Computed values

Compound; Space group; Theory; Remark; ΔEf [eV/atom]; measured
monoclinic HfZrPtTe6; Cm, no. 8; PET-OMAD-S (machine-learned potential); doubtful: it includes the strain energy of another functional's geometry; -0.6; -
orthorhombic RbPSe3; Immm, no. 71; PET-OMat-S (machine-learned potential); -; -0.5; -
cubic Y2CuIn; Fm-3m, no. 225; GGA-PBEsol; -; -0.3; -
tetragonal WPd3In2; P4/mmm, no. 123; LAK; doubtful: it includes the strain energy of another functional's geometry; -0.1; -
cubic perovskite BaNbO3; Pm-3m; GGA-PBEsol; -; -3.0; -
MgZnS2; I-42d; LAK; doubtful: it includes the strain energy of another functional's geometry; -1.4; -
tetragonal Zr4NiCo; I422, no. 97; r2SCAN+rVV10; -; -0.2; -
Nb2W3Co4; P-3m1; GGA-PBEsol; doubtful: this method may have relaxed the cell to another structure than the given one; 0.1; -
monoclinic Sr2MnCdO2Se2; Cm, no. 8; HSE; -; -1.9; -
NbNi2; Fd-3m; PET-OMat-S (machine-learned potential); -; -0.2; -
AgIn2AsSe2; I-4m2; r2SCAN+SOC; -; -0.5; -
tetragonal Sc4TiO4; I4/m, no. 87; DFT-LDA; doubtful: it includes the strain energy of another functional's geometry; -2.9; -
monoclinic CsRbThPbS4; P2/m, no. 10; r²SCAN; -; -1.7; -
monoclinic Ca2ScWO6; C2/m, no. 12; r²SCAN; -; -3.1; -
triclinic Nb2O2I3Br; P1, no. 1; HSE06+D3(BJ); -; -1.6; -
W2S3Te; Imm2; rVV10; -; -0.6; -
w-boron nitride; -; RPA@r2SCAN; -; -1.3; formation enthalpy = -262 kJ/mol (w-BN (wurtzitic), 298 K, derived from measured w-BN to h-BN transformation enthalpy, differential scanning calorimetry)
orthorhombic LaAuOS; Cmme, no. 67; r²SCAN; -; -2.2; -
tetragonal In3Al2N5; I-4m2, no. 119; DFT-LDA; -; -0.8; -
CaZnGe; F-43m; MS1; -; -0.3; -
tetragonal YPdZnGa2; I-4m2, no. 119; BLYP; doubtful: it includes the strain energy of another functional's geometry; -0.6; -
tetragonal Sr2CdMoO6; I4/m, no. 87; r2SCAN+D3(BJ); -; -2.5; -
AlB2-type BaGa2; -; r²SCAN; -; -0.6; -
tetragonal Ca4SnTe5; I4/mmm, no. 139; MACE-MPA-0 (machine-learned potential); -; -1.4; -
tetragonal MgIn2GeN4; I-42m, no. 121; GGA-PBEsol; -; -0.3; -
rhombohedral ZnMg3S3Se; R3m, no. 160; PET-OMat-S (machine-learned potential); -; -1.2; -
monoclinic Mg3La3AlGa2Si3; C2, no. 5; rVV10; doubtful: it includes the strain energy of another functional's geometry; -0.4; -
Cs5HBrF3; Cm; GGA-PBEsol; -; -2.0; -
MgTaRu2; P4/mmm; r²SCAN; -; -0.4; -
Li2Ba2PAs; P-6m2; r2SCAN+D3(BJ); doubtful: it includes the strain energy of another functional's geometry; -1.1; -
tetragonal copper aluminium ditelluride; I-42d, no. 122; r2SCAN+D3(BJ); -; -0.4; -
monoclinic Rb2Zn2OS2; C2/m, no. 12; r2SCAN+rVV10; doubtful: it includes the strain energy of another functional's geometry; -1.4; -